| Compound | Space group | Method | Result |
|---|---|---|---|
| Ba1 P1 Pt3 | P4/nmm, No. 129 | DFT-r2SCAN | total DOS at the Fermi energy calculated with SOC 0.49 per eV per atom |
| Sn1 Te4 V1 | C2/m, No. 12 | r2SCAN+rVV10 | total DOS at the Fermi energy calculated with SOC 0.48 per eV per atom |
| Au1 Cu1 Mg2 Sc2 Zn2 | P-4m2, No. 115 | DFT-r2SCAN | total DOS at the Fermi energy calculated with SOC 0.48 per eV per atom |
| AmN | Fm-3m | DFT-r2SCAN | total DOS at the Fermi energy calculated with SOC 1.44 per eV per atom |
| P2 Sn1 | Pa-3, No. 205 | DFT-r2SCAN | total DOS at the Fermi energy calculated with SOC 0.19 per eV per atom |
| Hf2 P1 Zn1 | P2_1/m, No. 11 | DFT-r2SCAN | total DOS at the Fermi energy calculated with SOC 0.46 per eV per atom; E_coh with spin-orbit coupling 5.06 eV/atom |
| Mn1 Pd9 Ta2 | P4/mmm, No. 123 | DFT-r2SCAN | total DOS at the Fermi energy calculated with SOC 0.23 per eV per atom |
| KCuSbI6 | C2 | r2SCAN+U+rVV10 | total DOS at the Fermi energy calculated with SOC 0.37 per eV per atom |
| Nb4RhPt3 | P4/mmm | DFT-r2SCAN | total DOS at the Fermi energy calculated with SOC 0.65 per eV per atom; E_coh with spin-orbit coupling 6.40 eV/atom |
| Ba1 Ir1 Rh1 Sb2 | I-4m2, No. 119 | r2SCAN+rVV10 | total DOS at the Fermi energy calculated with SOC 0.53 per eV per atom |
| Ca4IrSb | C2/c | DFT-r2SCAN | total DOS at the Fermi energy calculated with SOC 0.41 per eV per atom |
| As2 Au1 Gd1 | Pnma, No. 62 | DFT-r2SCAN | total DOS at the Fermi energy calculated with SOC 0.11 per eV per atom |